Computed values

1. bilayer of PtSSe (S-Pt-Se from the bottom) on H-MoTe2 in AbA BaC stacking, atomic planes listed from the bottom, A/B/C for anions, layers strained to share one in-plane unit cell: rev-vdW-DF2 with spin-orbit coupling (remark: not checked against measurements) valence band maximum at the K point with respect to the top-surface vacuum level -4.719 eV, projected weight of the highest-energy valence band state on layer 1 from the bottom 98 %, projected weight of the highest-energy valence band state on layer 2 from the bottom 2 %, E_CBM at wave vector 0.73 × ΓK w.r.t. the vacuum above the top surface -4.399 eV, contribution of layer 1 from the bottom to the conduction band minimum 7 %, contribution of layer 2 from the bottom to the conduction band minimum 93 %
2. AbA/CaC/AbA-stacked 3-layer H-MoTe2, atomic planes listed from the bottom, A/B/C for anions and a/b/c for cations: rev-vdW-DF2 with spin-orbit coupling (remark: not checked against measurements) valence band maximum at the K point with respect to the top-surface vacuum level -4.947 eV, projected weight of the highest-energy valence band state on layer 1 from the bottom 49 %, projected weight of the highest-energy valence band state on layer 2 from the bottom 2 %, projected weight of the highest-energy valence band state on layer 3 from the bottom 49 %, E_CBM at wave vector 0.60 × ΓK w.r.t. the vacuum above the top surface -4.128 eV, contribution of layer 1 from the bottom to the conduction band minimum 22 %
3. a parallel bilayer of SnS2 on GaSe in AbbA BcA stacking, sites lettered from the bottom, anions in capitals, strained to a common lattice: rev-vdW-DF2 with spin-orbit coupling (remark: not checked against measurements) VB maximum position w.r.t. the vacuum above the slab (at 0.24 of the Γ→K segment) -6.100 eV, projected weight of the highest-energy valence band state on layer 1 from the bottom 90 %, projected weight of the highest-energy valence band state on layer 2 from the bottom 10 %, CBM energy at the M point referenced to the top-surface vacuum level -5.527 eV, contribution of layer 1 from the bottom to the conduction band minimum 4 %, contribution of layer 2 from the bottom to the conduction band minimum 96 %
4. 5-layer stack of BN in Ab Bc Ca Ab Bc stacking, atomic planes listed from the bottom, A/B/C for anions and a/b/c for cations: rev-vdW-DF2 with spin-orbit coupling (remark: not checked against measurements) valence band maximum at the K point with respect to the top-surface vacuum level -5.480 eV, projected weight of the highest-energy valence band state on layer 1 from the bottom 100 %, projected weight of the highest-energy valence band state on layer 2 from the bottom 0.00 %, projected weight of the highest-energy valence band state on layer 3 from the bottom 0.00 %, projected weight of the highest-energy valence band state on layer 4 from the bottom 0.00 %, projected weight of the highest-energy valence band state on layer 5 from the bottom 0.00 %
5. 1L SnSe2 on 1L GaSe in parallel orientation with AbbA BcA registry, atomic planes listed from the bottom, A/B/C for anions, layers strained to share one in-plane unit cell: rev-vdW-DF2 with spin-orbit coupling (remark: not checked against measurements) VB maximum position w.r.t. the vacuum above the slab (at 0.21 of the Γ→K segment) -5.894 eV, projected weight of the highest-energy valence band state on layer 1 from the bottom 77 %, projected weight of the highest-energy valence band state on layer 2 from the bottom 23 %, CBM energy at the M point referenced to the top-surface vacuum level -5.404 eV, contribution of layer 1 from the bottom to the conduction band minimum 4 %, contribution of layer 2 from the bottom to the conduction band minimum 96 %
6. bilayer of WSSe (S-W-Se from the bottom) in AbA CaC stacking, atomic planes listed from the bottom, A/B/C for anions and a/b/c for cations: optB86b-vdW (remark: not checked against measurements) valence band edge Ev relative to the vacuum above the top surface -4.498 eV, CBM vs. vacuum (top surface) -3.485 eV
7. 2L ZrSe2 with antiparallel AbC-AcB stacking order, vertical pressure Pz = 4 GPa, site labels in bottom-up order, uppercase anions: r²SCAN+rVV10 (remark: not checked against measurements) zone-center VBM energy with the top-side vacuum level set to zero -5.927 eV, projected weight of the highest-energy valence band state on layer 1 from the bottom 66 %, projected weight of the highest-energy valence band state on layer 2 from the bottom 34 %, CBM energy at the M point referenced to the top-surface vacuum level -5.127 eV, contribution of layer 1 from the bottom to the conduction band minimum 15 %, contribution of layer 2 from the bottom to the conduction band minimum 85 %
8. 5-layer stack of MoS2 in AbA BcB CbC BaB AbA stacking, atomic planes listed from the bottom, A/B/C for anions and a/b/c for cations: HSE06 on r²SCAN+rVV10 geometries (remark: not checked against measurements) zone-center VBM energy with the top-side vacuum level set to zero -5.796 eV, projected weight of the highest-energy valence band state on layer 1 from the bottom 3 %, projected weight of the highest-energy valence band state on layer 2 from the bottom 16 %, projected weight of the highest-energy valence band state on layer 3 from the bottom 35 %, projected weight of the highest-energy valence band state on layer 4 from the bottom 36 %, projected weight of the highest-energy valence band state on layer 5 from the bottom 9 %
9. 5-layer stack of WSe2 in AbA BcB CaC AbA BaB stacking, atomic planes listed from the bottom, A/B/C for anions and a/b/c for cations: HSE06 on r²SCAN+rVV10 geometries (remark: not checked against measurements) zone-center VBM energy with the top-side vacuum level set to zero -5.276 eV, projected weight of the highest-energy valence band state on layer 1 from the bottom 1 %, projected weight of the highest-energy valence band state on layer 2 from the bottom 12 %, projected weight of the highest-energy valence band state on layer 3 from the bottom 34 %, projected weight of the highest-energy valence band state on layer 4 from the bottom 41 %, projected weight of the highest-energy valence band state on layer 5 from the bottom 12 %
10. 6-layer stack of InSe in AbbA BccB CaaC AbbA BccB CaaC stacking, atomic planes listed from the bottom, A/B/C for anions and a/b/c for cations: LDA (remark: not checked against measurements) valence band edge Ev relative to the vacuum above the top surface -5.485 eV, CBM vs. vacuum (top surface) -4.946 eV
11. bilayer van der Waals heterostructure of ZrSe2 on GaSe with parallel AbbA CaB stacking, atomic planes listed from the bottom, A/B/C for anions, layers strained to share one in-plane unit cell: rev-vdW-DF2 (remark: not checked against measurements) valence band edge Ev relative to the vacuum above the top surface -5.767 eV, CBM vs. vacuum (top surface) -5.348 eV
12. a stack of MoS2, MoS2 and WS2 (bottom to top) in AbA BaB AcA stacking, sites lettered from the bottom, anions in capitals, strained to a common lattice: optB86b-vdW (remark: not checked against measurements) valence band edge Ev relative to the vacuum above the top surface -5.545 eV, CBM vs. vacuum (top surface) -4.462 eV
13. single-layer SnSe with the SnS-type structure, biaxial strain ε = +2%, relaxation started from a polar configuration: PBEsol with spin-orbit coupling (remark: not checked against measurements) valence band maximum relative to the vacuum above (at 0.80 of the way from Γ to X) -4.441 eV, conduction band minimum relative to the vacuum above (at 0.80 of the way from Γ to X) -3.644 eV
14. bilayer of MoSSe (Se-Mo-S from the bottom) on MoSSe (S-Mo-Se from the bottom) in AbA BaB stacking, atomic planes listed from the bottom, A/B/C for anions and a/b/c for cations: r²SCAN+rVV10 (remark: not checked against measurements) zone-center VBM energy with the top-side vacuum level set to zero -6.042 eV, projected weight of the highest-energy valence band state on layer 1 from the bottom 50 %, projected weight of the highest-energy valence band state on layer 2 from the bottom 50 %, E_CBM at wave vector 0.55 × ΓK w.r.t. the vacuum above the top surface -4.627 eV, contribution of layer 1 from the bottom to the conduction band minimum 50 %, contribution of layer 2 from the bottom to the conduction band minimum 50 %
15. bilayer of α-In2Se3-type Ga2Se3 (fourfold side down) on α-In2Se3-type Ga2Se3 (fourfold side up) in AcBbA BaAcB stacking, atomic planes listed from the bottom, A/B/C for anions and a/b/c for cations: rev-vdW-DF2 (remark: not checked against measurements) valence band edge Ev relative to the vacuum above the top surface -6.174 eV, CBM vs. vacuum (top surface) -5.475 eV
16. α-In2Se3-type Ga2S3 monolayer, biaxial strain ε = -4%, relaxation started from a polar configuration, tetrahedrally coordinated metal below and octahedrally coordinated metal above: PBEsol (remark: not checked against measurements) valence band edge Ev relative to the vacuum above the top surface -6.438 eV, CBM vs. vacuum (top surface) -4.897 eV
17. 2L SnSe2 with antiparallel AbC-AcB stacking order, εxx = εyy = +4%, atomic planes listed from the bottom, A/B/C for anions and a/b/c for cations: rev-vdW-DF2 (remark: not checked against measurements) valence band edge Ev relative to the vacuum above the top surface -6.126 eV, CBM vs. vacuum (top surface) -5.670 eV
18. 2L PtS2 with antiparallel AbC-AcB stacking order, vertical pressure Pz = 8 GPa, site labels in bottom-up order, uppercase anions: HSE06 on r²SCAN+rVV10 geometries (remark: not checked against measurements) VB maximum position w.r.t. the vacuum above the slab (at 0.20 of the Γ→K segment) -5.931 eV, projected weight of the highest-energy valence band state on layer 1 from the bottom 55 %, projected weight of the highest-energy valence band state on layer 2 from the bottom 45 %, conduction-band minimum E_CBM at fractional position 0.50 along Γ→M, with the vacuum level above set to zero -4.416 eV, contribution of layer 1 from the bottom to the conduction band minimum 39 %, contribution of layer 2 from the bottom to the conduction band minimum 61 %
19. parallel bilayer of WSi2N4 on MoSi2N4 in AbBcBbA BcCaCcB stacking, atomic planes listed from the bottom, A/B/C for anions, layers strained to share one in-plane unit cell: optB86b-vdW (remark: not checked against measurements) valence band edge Ev relative to the vacuum above the top surface -5.306 eV, CBM vs. vacuum (top surface) -3.661 eV
20. antiparallel bilayer of WS2 in AbA BaB stacking, atomic planes listed from the bottom, A/B/C for anions and a/b/c for cations: LDA (remark: not checked against measurements) valence band edge Ev relative to the vacuum above the top surface -5.513 eV, CBM vs. vacuum (top surface) -4.194 eV
21. antiparallel bilayer of GaSe in AbbA CbbC stacking, atomic planes listed from the bottom, A/B/C for anions and a/b/c for cations: rev-vdW-DF2 (remark: not checked against measurements) valence band edge Ev relative to the vacuum above the top surface -5.655 eV, CBM vs. vacuum (top surface) -4.301 eV
22. single-layer AlS with a GaSe-type structure stacked on polar single-layer α-In2Se3, 2×2 on √3×√3 cells, rotated by 30°, the polar layer strained to fit, the polar layer's dipole towards GaSe-type AlS, which lies on its fourfold side: rev-vdW-DF2 with spin-orbit coupling (remark: not checked against measurements) valence band maximum relative to the vacuum above (at 0.50 of the way from Γ to K in the supercell's folded zone) -5.346 eV, projected weight of the highest-energy valence band state on layer 1 from the bottom 100 %, projected weight of the highest-energy valence band state on layer 2 from the bottom 0.00 %, E_CBM at the supercell Γ point with the upper vacuum level set to zero -4.606 eV, contribution of layer 1 from the bottom to the conduction band minimum 95 %, contribution of layer 2 from the bottom to the conduction band minimum 5 %
23. monolayer GaSe-type AlS on a polar monolayer of CuInP2S6, √3×√3 on 1×1 cells, rotated by 30°, the polar layer strained to fit, the polar layer's dipole away from GaSe-type AlS, which lies on its side without the Cu: optB86b-vdW (remark: not checked against measurements) valence band edge Ev relative to the vacuum above the top surface -6.323 eV, CBM vs. vacuum (top surface) -4.894 eV
24. single-layer SnTe with the SnS-type structure, strained by -2% along zigzag and clamped along armchair, atoms relaxed from a polar structure: LDA (remark: not checked against measurements; it has no polar well) valence band edge Ev relative to the vacuum above the top surface -3.884 eV, CBM vs. vacuum (top surface) -3.609 eV